Computed values

When a neutral Ca vacancy (site 2 of 2) in Ca2HfTaN4 (P2/m, No. 10) (32-atom cell, chemical potentials of the pure elements) is calculated with r2SCAN meta-GGA, the formation energy is 2.25 eV.
When a neutral As vacancy in Mg4Rh7As6 (Im-3m) (34-atom cell, from the pure elements) is calculated with r2SCAN meta-GGA, the formation energy is 2.07 eV.
We ran PET-MAD-S 1.6 (machine-learned potential) on a neutral Al-on-Mg antisite in Mg3Y3PdCuAl (P3) (27-atom cell, from the pure elements) and found that its formation energy is -0.64 eV.
We ran r2SCAN meta-GGA on a neutral In vacancy (site 3 of 3) in In3Ga4AsSb6 (P1) (28-atom cell, from the pure elements) and found that its formation energy is 2.44 eV.
When a neutral Bi-on-Ga antisite in BiGaSnTe (R3m, No. 160) (28-atom cell, chemical potentials of the pure elements) is calculated with rVV10, the formation energy is 0.71 eV.
We ran r²SCAN+rVV10 on a neutral C vacancy in CoCN2 (P63/mmc) (32-atom cell, from the pure elements) (remark: doubtful: it includes the strain energy of another functional's geometry) and found that its formation energy is 1.25 eV.
We ran DFT (PBEsol) on a neutral Se-on-Co antisite (4-fold site) in Co5Se8 (I-4m2, No. 119) (26-site supercell, μ_Se at the Se-rich limit) and found that its formation energy is 1.35 eV.
We ran r²SCAN+D3(BJ) on a neutral Ti vacancy (site 2 of 2) in HfTi2SiO8 (Imm2, No. 44) (48-atom cell, chemical potentials of the pure elements) (remark: doubtful: the cell's symmetry or starting geometry may have kept it from a lower structure) and found that its formation energy is 15.11 eV.
When a neutral B-on-Al antisite in Ga3Al2B3P8 (P222, No. 16) (32-atom cell, chemical potentials of the pure elements) is calculated with vdW-DF2 (remark: doubtful: it includes the strain energy of another functional's geometry), the formation energy is 0.75 eV.
We ran HSE06 hybrid DFT on a neutral Pd-on-Ni antisite in Pd3NiGe4 (Pm, No. 6) (32-atom cell, chemical potentials of the pure elements) (remark: doubtful: it includes the strain energy of another functional's geometry) and found that its formation energy is -0.56 eV.
We ran DFT (PBEsol) on a neutral Ge-on-Hf antisite in HfGeO4 (C2/c, No. 15) (24-atom cell, chemical potentials of the pure elements) (remark: doubtful: it relaxed to a cell whose proportions differ from the given one's by over 8%) and found that its formation energy is 7.80 eV.
When a neutral S vacancy (site 5 of 7) in Cd8S7Se (P3m1) (48-atom cell, from the pure elements) is calculated with r2SCAN meta-GGA (remark: doubtful: two programs disagree under PBEsol), the formation energy is 3.05 eV.
We ran N12 on a neutral Sr vacancy in SrHOI (C2/m) (32-atom cell, from the pure elements) (remark: doubtful: it includes the strain energy of another functional's geometry) and found that its formation energy is 8.11 eV.
We ran mBEEF on a neutral Al-on-In antisite in MgInAl (P4/nmm, No. 129) (54-atom cell, chemical potentials of the pure elements) (remark: doubtful: it includes the strain energy of another functional's geometry) and found that its formation energy is 0.36 eV.
When a neutral Rh-on-Ge antisite (4-fold site) in La2Rh4ZnGe3 (P-4m2) (30-atom cell, from the pure elements) is calculated with HSE06 hybrid DFT (remark: doubtful: it includes the strain energy of another functional's geometry), the formation energy is 1.15 eV.
When a neutral P vacancy (site 2 of 3) in GaAl5P6 (P-4m2, No. 115) (48-atom cell, chemical potentials of the pure elements) is calculated with AM05 (remark: doubtful: it includes the strain energy of another functional's geometry), the formation energy is 4.09 eV.
When a neutral O vacancy (next to 4 Y) in Y2Ni2O7 (Fd-3m, No. 227) (44-atom cell, chemical potentials of the pure elements) is calculated with r²SCAN+rVV10, the formation energy is 5.15 eV.
When a neutral Au-on-K antisite in KNaAu2Se2 (Amm2) (24-atom cell, from the pure elements) is calculated with r²SCAN+D3(BJ)-ATM, the formation energy is 2.45 eV.
When a neutral Ge vacancy (site 6 of 8) in Sn5Ge8Si (Cm, No. 8) (42-atom cell, chemical potentials of the pure elements) is calculated with BEEF-vdW (remark: doubtful: it includes the strain energy of another functional's geometry), the formation energy is 0.38 eV.
When a neutral Cd vacancy (site 3 of 5) in Cd5Zn2S7 (Cm, No. 8) (28-atom cell, chemical potentials of the pure elements) is calculated with PBEsol+D3 (remark: doubtful: it includes the strain energy of another functional's geometry), the formation energy is 4.30 eV.
When a neutral Cr-on-Ni antisite (site 3 of 4) in CrNi9Cu2 (P4/mmm, No. 123) (48-atom cell, chemical potentials of the pure elements) is calculated with MACE-MPA-0 (machine-learned potential), the formation energy is 0.38 eV.
When a neutral Si vacancy (site 1 of 2) in RuCoNi2Si8 (I4/mmm) (24-atom cell, from the pure elements) is calculated with HSE06 hybrid DFT (remark: doubtful: it includes the strain energy of another functional's geometry), the formation energy is 2.05 eV.
We ran DFT (PBEsol) on a neutral Pt vacancy (site 2 of 5) in Y3TaPt12 (P4/mmm, No. 123) (32-atom cell, chemical potentials of the pure elements) and found that its formation energy is 2.25 eV.
We ran r2SCAN meta-GGA on a neutral O vacancy (site 1 of 3) in ScBi3O6 (P21/c, No. 14) (40-atom cell, chemical potentials of the pure elements) and found that its formation energy is 3.72 eV.
We ran SevenNet-l3i5 (machine-learned potential) on a neutral Co-on-In antisite (next to 1 Co, 4 Hf, 5 In and 2 Zr) in Hf2Zr2Co2In5 (P2/m, No. 10) (33-atom cell, chemical potentials of the pure elements) and found that its formation energy is 0.81 eV.
We ran r²SCAN+D3(BJ) on a neutral Si vacancy in Y3PdZn3Si2 (P31m, No. 157) (27-atom cell, chemical potentials of the pure elements) and found that its formation energy is 2.44 eV.
We ran optPBE-vdW on a neutral Sc-on-Y antisite in YSc2Rh3 (P4/mmm, No. 123) (24-atom cell, chemical potentials of the pure elements) (remark: doubtful: it includes the strain energy of another functional's geometry) and found that its formation energy is -0.38 eV.
When the neutral In self-interstitial in MgInBi (F-43m, No. 216) (24-atom cell, chemical potentials of the pure elements) is calculated with PET-OMAD-S (machine-learned potential), the formation energy is 0.36 eV.
We ran DFT (PBEsol) on a neutral Co vacancy (site 3 of 4) in Co2GeSi (R3, No. 146) (32-atom cell, chemical potentials of the pure elements) and found that its formation energy is 1.30 eV.
When a neutral Ni-on-Cu antisite in Co3Ni3Cu (P63/m) (28-atom cell, from the pure elements) is calculated with DFT-LDA (remark: doubtful: it includes the strain energy of another functional's geometry), the formation energy is -0.36 eV.
When a neutral O interstitial in GeSi5 (P-6m2) (48-atom cell, Si-rich) is calculated with HSE06 hybrid DFT, the formation energy is -2.47 eV.
We ran MACE-MPA-0 (machine-learned potential) on a neutral Fe vacancy in FeNi7 (I4/mmm) (32-atom cell, Fe-rich) and found that its formation energy is 1.98 eV.